First-principles data

We ran HSE06 + one-dimensional multiphonon theory on Hg<sub>Si</sub> in β-Si<sub>3</sub>N<sub>4</sub> (total magnetic moment 1 μB for q = -3 and 0 μB for q = -4) (remark: it has rearranged away from the named sites; one charge is never the lowest (negative U); an unsure charge correction; other routes probably dominate; the repulsion is overstated; such values missed their lab check badly, and real capture can be far faster) and found that its electron-capture cross section of the -3 charge state at room temperature, direct multiphonon process is 4.3e-24 cm², its electron-capture cross section of the -3 charge state at 450 K, direct multiphonon process is 3.5e-23 cm², its electron capture coefficient C<sub>n</sub> at room temperature by direct multiphonon capture, initial charge state -3 is 5.9e-17 cm³/s and its activation energy of the electron capture cross-section near 300 K, charge state -3 is 0.15 eV.

We ran rev-vdW-DF2 on the reaction MoOF3* → MoF3* + O* on Mo(321) and found that its d<sub>TS</sub>(Mo-O), breaking bond is 2.75 Å, its magnitude of the TS imaginary frequency with the slab atoms held fixed is 124 cm-1, its net Bader charge of the adsorbate at the transition state is -2.02 e and its zero-point energy correction to the forward activation energy is -0.02 eV.

When the Si<sub>2</sub>H<sub>6</sub>(a) + F(a) → SiH<sub>3</sub>SiH<sub>2</sub>(a) + HF(a) reaction on the Si-terminated (10-11) slab of hexagonal MoSi<sub>2</sub> is calculated with RPBE//rev-vdW-DF2 (remark: not checked against measurements; a bond is so stretched that an adsorbate may be little more than its pieces), the ΔE<sub>r</sub> (each adsorbed species calculated separately) is 0.57 eV.

When a Zn atom (bonded to 4 O; 1.78 Å from the defect) at an O vacancy holding one H (charge +1; as H on metal; the missing O was bonded to 1 In and 2 Zn; nearest metals Zn at 1.8 Å, In at 2.2 Å, Zn at 2.3 Å, In at 2.8 Å and Ga at 3.1 Å) in amorphous InGaZnO<sub>4</sub> quenched at 270 K/ps is calculated with LAK on r2SCAN geometries (remark: such values missed their lab check; a learned potential made the glass; includes a lasting rearrangement of the glass), the nuclear quadrupole coupling constant C_Q of ⁶⁷Zn is -20.3 MHz.

When the gas-phase reaction SbI3 + H2O → SbI2(OH) + HI is calculated with ωB97M(2)//PBE0-D3(BJ) (remark: not checked against measurements), the molar enthalpy of reaction, Δ_rH_m, at 298 K is 64.2 kJ/mol.

When P in place of one Sc atom 4.8 Å below the Sc-terminated ScSi(010) surface (axes c < a < b, P relaxes off the site) is calculated with BEEF-vdW on rescaled rev-vdW-DF2 geometries (remark: the same calculation in rev-vdW-DF2 missed its lab check on pure metals), the E<sub>subst</sub> for P replacing Sc, with μ(P) = E(PH<sub>3</sub>, gas) − (3/2)E(H<sub>2</sub>, gas) and μ(Sc) = E(solid Sc) per atom is 2.79 eV.

When the reaction SiH3CH3(g) → SiH2CH3* + H* (dissociative adsorption) at the two atoms of one dimer (bare Si and bare Si) on clean Si(001)-2×1, strained by +3.0% in its plane (2.51 nm² cell) is calculated with r2SCAN+rVV10 (remark: not checked against measurements), the reactant adsorption energy (negative if bound) is -0.62 eV and the reaction energy relative to the separated reactants is -2.40 eV.

We ran binary-encounter-Bethe (BEB) theory on Hartree-Fock orbitals with an ωB97M-V threshold on gaseous P2 (name: diphosphorus) (remark: not checked against measurements) and found that its maximum total electron ionization cross section σ<sub>max</sub> is 7.46 Å² and its electron energy at which the ionization cross section peaks is 54 eV.

We ran r2SCAN+rVV10 on a Cl atom (bonded to Al and 2 Ru of the surface) of adsorbed atomic Cl on clean (110)-oriented RuAl surface (adsorbate coverage of 1.00 per nm²) and found that its Cl(adsorbate)-Al(surface) bond distance is 2.42 Å, its distance from Cl to the nearest surface Ru atom is 2.47 Å, its longest Cl–Ru(surf) bond length is 2.48 Å and its perpendicular height above the outermost heavy atom of the adsorbate-free substrate is 1.9 Å.

When adsorbed SiH<sub>4</sub> on clean IrO<sub>2</sub>(110) (intact molecule, surface coverage 0.83 nm^-2) is calculated with RPBE (remark: the same calculation in r2SCAN+rVV10 missed its lab check; the thin slab distorts; at best metastable, as a reacted form is lower in r2SCAN+rVV10), the ΔE<sub>ads</sub> (negative means binding) is -0.72 eV.

When the gas-phase reaction Mo(cyclo[CH2CHCHCHCHCHCH])(CO)2 + SiF(OH)(OSiH3)2 → MoH(cyclo[CH2CHCHCHCHCHCH])(OSiF(OSiH3)2)(CO)2 (second reactant: a molecular model of a silanol beside a fluoride; surface modeled: silica) is calculated with PBE0-D3(BJ)//ωB97X-D3(BJ) (remark: not checked against measurements), the Δ‡H at 298 K (singlet PES, referenced to separated reactants) is -20.4 kJ/mol.

We ran r²SCAN on an O atom (bonded to 3 In and 1 Ga at 1.88 to 2.33 Å) in amorphous In-Ga-Zn oxide (In:Ga:Zn = 3:1:1) (defect-free, quenched sample 1) (remark: such values missed their lab check; a learned potential made the glass) and found that its C_Q (e²qQ/h) of ¹⁷O is 3.36 MHz and its EFG tensor asymmetry is 0.74.

We ran HSE on a substitutional fluorine impurity (F_O) in amorphous In-Ga-Zn-O of composition In:Ga:Zn = 1:2:1 (mean over sites, Fermi level at the conduction band minimum, against ½F<sub>2</sub> and ½O<sub>2</sub>) (remark: a learned potential made the glass; not checked against measurements) and found that its E<sub>form</sub>, charge state +1 is -0.76 eV.

We ran r2SCAN with HSE06 band edges on B<sub>O</sub> in cubic Y<sub>2</sub>O<sub>3</sub> (under the most favourable growth conditions for the dopant, Δμ_B = -0.95 eV and Δμ_O = -6.46 eV relative to the elemental phases) (remark: not checked against measurements) and found that its formation energy at the VBM for charge state -3 is 18.75 eV and its defect formation energy at mid-gap is 0.47 eV.

When the strontium–lutetium neutral-atom pair in isolation (head-on approach along the lowest potential curve found, at the stated c.m. energy) is calculated with scalar-relativistic PBE0 (remark: not checked against measurements), the r<sub>min</sub> at 1000 eV is 0.687 Å and the r<sub>min</sub> at 3000 eV is 0.508 Å.

We ran harmonic transition-state theory on optB88-vdW//rev-vdW-DF2 on the reaction RhCl(PF3)2* → Rh(PF3)2* + Cl* on Si-terminated MnP-type RhSi(011) (axes b < a < c) (remark: the same calculation in rev-vdW-DF2 missed its lab check on barriers; the barrier may be too low, as DFT didn't follow the whole path; it probably has a faster way to split) and found that its base-10 logarithm of the forward reaction rate constant in s⁻¹ at 200 °C is 7.2, its base-10 logarithm of the forward reaction rate constant in s⁻¹ at 300 °C is 8.1, its base-10 logarithm of the forward reaction rate constant in s⁻¹ at 400 °C is 8.8, its log10 k<sub>b</sub> (s⁻¹ per site, unit coverages) at 300 °C is 3.3 and its log10 of the reactive sticking probability at 300 °C is 0.0.

We ran ωB97X-D3(BJ) on the transition state of the gas-phase reaction WF6 + Si(NH2)4 → W(NH2)F5 + SiF(NH2)3 (singlet path; second reactant: a molecular model of an amino group; surface modeled: silicon nitride) and found that its magnitude of ν<sub>imag</sub> is 73 cm-1 and its net charge of the first reactant fragment from Hirshfeld population analysis is -0.14 e.

When a vacancy of Mo in free-standing monolayer MoSi2N4 is calculated with r2SCAN+rVV10 (remark: not checked against measurements), the formation energy for charge state q = 0, with μ_Mo from body-centered cubic Mo is 8.49 eV.

We ran r2SCAN ΔSCF on r2SCAN+rVV10 geometries on a C atom (bonded to 2 C and N) of intact adsorbed aniline on bare monoclinic HfO2(-111) (coverage 0.76 per nm²) (remark: not checked against measurements) and found that its C 1s core-level shift relative to C bonded to N and 2 C in gas-phase aniline is -0.04 eV, its initial-state part of the C 1s shift (relative to C bonded to N and 2 C in gaseous aniline) is 1.26 eV and its final-state (screening) part of the C 1s shift (relative to C bonded to N and 2 C in gaseous aniline) is -1.30 eV.

When a (10-11)-oriented surface of Ti<sub>5</sub>Si<sub>3</sub> (P6<sub>3</sub>/mcm) (outer planes as cut: Si/Ti/TiSi/Ti at depths of 0.0/0.1/0.4/0.8 Å) is calculated with rev-vdW-DF2 (remark: not checked against measurements), the E<sub>surf</sub> (at mid-range chemical potentials) is 2.49 J/m², the E<sub>surf</sub> (Si-poor limit) is 2.58 J/m² and the E<sub>surf</sub> (Si-rich limit) is 2.41 J/m².

When Ga(S<sub>2</sub>O<sub>3</sub>)(H<sub>2</sub>O)<sub>5</sub>⁺ (aq) (octahedral, singlet, ligand bound by 1 S; ligand, in any protonation state: thiosulfate) is calculated with ωB97M-V/SMD//B3LYP-D4 with no outer waters, the HOMO eigenvalue is -9.450 eV, the LUMO level (possibly a diffuse orbital) is 0.218 eV, the Gibbs energy of solvation in a continuum solvent is -599.0 kJ/mol and the dipole moment μ about the centre of mass is 33.40 D.

When Be<sub>C</sub> in 4H-SiC (polytype 4H, cubic (k) C site, charge state -2, direction-averaged, carrier scattering of phonons omitted) is calculated with PBEsol (partly with r2SCAN force constants) + T-matrix and Boltzmann transport (remark: the same calculation in r2SCAN missed its lab check on dopants that give free carriers; the defect's scattering is probably a little low; the change in the bonds probably reaches beyond the atoms calculated), the lattice heat conductivity for 1 × 10¹⁷ defects per cubic centimetre at room temperature is 425 W/m-K, the phonon heat conductivity for 1 × 10¹⁸ defects per cubic centimetre at room temperature is 420 W/m-K, the phononic thermal conductivity at room temperature with 1 × 10¹⁹ defects per cubic centimetre is 383 W/m-K, the lattice thermal conductivity κ<sub>L</sub> (300 K, 1e20 defects/cm³) is 250 W/m-K and the lattice part of the thermal conductivity at room temperature with 1 × 10²¹ defects per cm³ is 109 W/m-K.

When an O atom (bonded to 3 In and 2 Zn at 2.00 to 2.45 Å) in amorphous In-Ga-Zn oxide (In:Ga:Zn = 3:2:1) (defect-free, quenched sample 2) is calculated with r²SCAN (remark: such values missed their lab check; a learned potential made the glass), the C_Q (e²qQ/h) of ¹⁷O is 1.07 MHz and the EFG tensor asymmetry is 0.89.

When the reaction CH2CHCO* → CHCHCO* + H* on Co(0001) is calculated with rev-vdW-DF2 (remark: not checked against measurements), the ΔE<sub>r</sub> (each adsorbed species calculated separately) is -0.12 eV.